{"compound": "Al6 N5 P1", "space_group": "P3m1", "system": "(0001) in-plane biaxial strain of +2%, no out-of-plane cell relaxation", "method": "GGA-PBEsol", "mean distance to the closest neighbouring atom [angstrom]": 1.947, "shortest Al–X distance (X in the first shell) [angstrom]": 1.916, "largest Al–ligand distance in the first coordination shell [angstrom]": 1.963}
{"compound": "MgGeAs2", "space_group": "I-42d", "system": "on the lattice of CdGeAs2", "method": "r²SCAN", "mean distance to the closest neighbouring atom [angstrom]": 2.503, "mean distance d_avg of the 4 nearest atoms from the Mg site [angstrom]": 2.635}